Calculated properties

At the ωB97M-V//ωB97X-D3(BJ) level, the gas-phase dissociation CHF=CF⁺ → CHFC⁺ + F (parent molecule: 1,2-difluorovinyl radical) (remark: not checked against measurements; a ground state's spin is unsure) shows an energy change on dissociation at 0 K of 5.59 eV.